{"compound": "bare Si(111), with adatoms and rest atoms (2×2)", "system": "Cl atom (in ClH2Si; bonded to Si) of reacted SiH2Cl2 (split into ClH2Si (on Si) and Cl (on Si)), coverage 0.65 per nm²", "method": "HSE06 ΔSCF on r2SCAN+rVV10 geometries", "remark": "its lab check passed, but had no case like this; the real surface's full reconstruction is left out; other products may be lower", "E_B(Cl 2p3/2) (adsorbate-free surface E_vac = 0, calibrated to one experimental line) [eV]": 204.39}
{"compound": "amorphous HfO2 with 6.7 OH groups/nm²", "system": "Cl atom (bonded to Si; accepting 2 H bonds from O) of intact adsorbed SiH3Cl, surface coverage 0.84 nm⁻²", "method": "HSE06 ΔSCF on r2SCAN+rVV10 geometries", "remark": "its lab check passed, but had no case like this; one small patch, and a learned potential made the glass; at best metastable, as a reacted form is lower", "E_B(Cl 2p3/2) (adsorbate-free surface E_vac = 0, calibrated to one experimental line) [eV]": 202.72}
{"compound": "fluorinated ZnO(10-10) surface of wurtzite, 11.9 F per nm²", "system": "Cl atom (in Cl3Si; bonded to Si; one of 3 alike) of reacted SiCl4 (split into Cl3Si (on O) and Cl (on Zn)), surface coverage 0.75 nm⁻²", "method": "PBEsol ΔSCF on r2SCAN+rVV10 geometries", "remark": "its lab check passed, but had no case like this; the surface is metastable, as it has a lower form; other products may be lower", "E_B(Cl 2p3/2) (adsorbate-free surface E_vac = 0, calibrated to one experimental line) [eV]": 206.55}
{"compound": "adsorbate-free W(110)", "system": "Cl atom (in BCl2; bonded to B, and to 2 W of the surface) of the adsorbed product of the step BCl3 → BCl2* + Cl*, surface coverage 0.88 nm⁻²", "method": "r2SCAN ΔSCF on r2SCAN+rVV10 geometries", "remark": "its lab check passed, but had no case like this; the product may have lower forms", "Cl 2p3/2 core-level binding energy relative to E_F (calibrated against one experimental peak) [eV]": 199.93}
{"compound": "clean GaAs(110) surface", "system": "Cl atom (bonded to B; Cl-B 1.80 Å) of intact adsorbed BCl3, surface coverage 0.74 nm⁻²", "method": "PBEsol ΔSCF on r2SCAN+rVV10 geometries", "remark": "its lab check passed, but had no case like this", "E_B(Cl 2p3/2) (adsorbate-free surface E_vac = 0, calibrated to one experimental line) [eV]": 204.13}
{"compound": "α-Al2O3(0001) after hydroxylation, with 5.1 OH/nm² in terminal and 5.1 OH/nm² in bridging positions", "system": "Cl atom (bonded to Al of the surface) of reacted BCl3 (split into BCl2 (on O) and Cl (on Al)), surface coverage 0.73 nm⁻²", "method": "r2SCAN ΔSCF on r2SCAN+rVV10 geometries", "remark": "its lab check passed, but had no case like this; other products may be lower", "E_B(Cl 2p3/2) (adsorbate-free surface E_vac = 0, calibrated to one experimental line) [eV]": 204.51}
{"compound": "hydroxylated anatase TiO2 (001) facet with 4.7 singly coordinated OH groups per nm²", "system": "Cl atom (bonded to Al; accepting an H bond from O) of intact adsorbed AlMe2Cl, surface coverage 0.78 nm⁻²", "method": "PBEsol ΔSCF on r2SCAN+rVV10 geometries", "remark": "its lab check passed, but had no case like this; the real surface's full reconstruction is left out; at best metastable, as a reacted form is lower", "E_B(Cl 2p3/2) (adsorbate-free surface E_vac = 0, calibrated to one experimental line) [eV]": 203.78}
{"compound": "adsorbate-free Rh(111)", "system": "Cl atom (bonded to Mo, and to 2 Rh of the surface; one of 2 alike) of intact adsorbed MoOCl4, surface coverage 1.01 nm⁻²", "method": "PBEsol ΔSCF on r2SCAN+rVV10 geometries", "remark": "its lab check passed, but had no case like this; at best metastable, as a reacted form is lower", "Cl 2p3/2 core-level binding energy relative to E_F (calibrated against one experimental peak) [eV]": 198.99}
{"compound": "bare β-Ga2O3 (010) surface", "system": "Cl atom (bonded to Si, and to Ga of the surface) of intact adsorbed SiMe3Cl, surface coverage 0.73 nm⁻²", "method": "HSE06 ΔSCF on r2SCAN+rVV10 geometries", "remark": "its lab check passed, but had no case like this; the surface is metastable, as it has a lower form; at best metastable, as a reacted form is lower", "E_B(Cl 2p3/2) (adsorbate-free surface E_vac = 0, calibrated to one experimental line) [eV]": 206.32}
{"compound": "α-cristobalite SiO2(101) surface with 4.9 NH2 groups per nm²", "system": "Cl atom (in Cl5Si2; bonded to Si; one of 5 alike) of the adsorbed product of the step N-H* + Si2Cl6 → N-Si(SiCl3)Cl2* + HCl (SiCl3 = trichlorosilyl), surface coverage 0.61 nm⁻²", "method": "HSE06 ΔSCF on r2SCAN+rVV10 geometries", "remark": "its lab check passed, but had no case like this; one of several forms of this termination; the surface is metastable, as it has a lower form; the product may have lower forms", "E_B(Cl 2p3/2) (adsorbate-free surface E_vac = 0, calibrated to one experimental line) [eV]": 204.92}
{"compound": "adsorbate-free Cu(110)", "system": "Cl atom (in Cl4Mo; bonded to Mo, and to 2 Cu of the surface; one of 2 alike) of the adsorbed product of the step MoCl5 → MoCl4* + Cl*, surface coverage 0.93 nm⁻²", "method": "PBEsol ΔSCF on r2SCAN+rVV10 geometries", "remark": "its lab check passed, but had no case like this; the product may have lower forms", "Cl 2p3/2 core-level binding energy relative to E_F (calibrated against one experimental peak) [eV]": 198.90}
{"compound": "bare Ag(111)", "system": "Cl atom (in ClMoO2; bonded to Mo) of the adsorbed product of the step MoO2Cl2 → MoO2Cl* + Cl*, coverage 0.87 per nm²", "method": "PBEsol ΔSCF on r2SCAN+rVV10 geometries", "remark": "its lab check passed, but had no case like this; the product may have lower forms", "Cl 2p3/2 core-level binding energy relative to E_F (calibrated against one experimental peak) [eV]": 198.58}
{"compound": "bare Pd(111)", "system": "Cl atom (in Cl2Si; bonded to Si; one of 2 alike) of reacted SiH2Cl2 (split into Cl2Si (on Pd) and 2 × H (on Pd)), coverage 0.95 per nm²", "method": "RPBE ΔSCF on r2SCAN+rVV10 geometries", "remark": "its lab check passed, but had no case like this; other products may be lower", "Cl 2p3/2 core-level binding energy relative to E_F (calibrated against one experimental peak) [eV]": 198.66}
{"compound": "Ir(111), with a quarter layer of O in fcc hollows (2×2)", "system": "Cl atom (bonded to Ir of the surface) of reacted GaCl3 (split into Cl2Ga (on Ir) and Cl (on Ir)), coverage 0.98 per nm²", "method": "RPBE ΔSCF on r2SCAN+rVV10 geometries", "remark": "its lab check passed, but had no case like this; other products may be lower", "Cl 2p3/2 core-level binding energy relative to E_F (calibrated against one experimental peak) [eV]": 196.98}
{"compound": "OH- and NH-covered beta-phase Si3N4(0001) (6.0 and 6.0 per nm², respectively)", "system": "Cl atom (bonded to B; accepting 2 H bonds from O) of intact adsorbed BCl3, surface coverage 0.67 nm⁻²", "method": "HSE06 ΔSCF on r2SCAN+rVV10 geometries", "remark": "its lab check passed, but had no case like this; the surface is metastable, as it has a lower form; a bond of the surface opens", "E_B(Cl 2p3/2) (adsorbate-free surface E_vac = 0, calibrated to one experimental line) [eV]": 204.25}
{"compound": "bare hexagonal La2O3(0001) surface", "system": "Cl atom (bonded to 3 La of the surface) of reacted SiCl4 (split into Cl3Si (on La and O) and Cl (on La)), surface coverage 0.83 nm⁻²", "method": "PBEsol ΔSCF on r2SCAN+rVV10 geometries", "remark": "its lab check passed, but had no case like this; other products may be lower; a little less sure, as it converged slowly", "E_B(Cl 2p3/2) (adsorbate-free surface E_vac = 0, calibrated to one experimental line) [eV]": 202.39}